{"compound": "cubic Zr2CrAu", "space_group": "Fm-3m, No. 225", "system": "fixed Zr2MoAu cell", "method": "PBEsol+DMFT", "highest long-lived on-site d-electron moment in the paramagnetic (PM) phase [μ_B]": 1.566, "maximum equal-time d-shell moment [μ_B]": 2.521, "effective mass enhancement": 1.978}
{"compound": "orthorhombic ZrRhPdPt", "space_group": "Pmmm, No. 47", "method": "HSE", "calculated electronic band gap [eV]": 0.00}
{"compound": "monoclinic ordered La2Al2Se0.5S0.5", "space_group": "C2/m, No. 12", "method": "r²SCAN", "length of lattice vector a [Å]": 16.14, "unit-cell parameter b [Å]": 4.372, "c lattice constant [Å]": 7.568, "density [g/cm3]": 4.875, "average nearest-neighbor distance ⟨dNN⟩ [Å]": 2.843, "cell angle beta (conventional cell) [°]": 98.97}
{"compound": "orthorhombic Mg2LaYPd2Si4", "space_group": "C222, No. 21", "method": "GGA-PBEsol", "calculated electronic band gap [eV]": 0.00}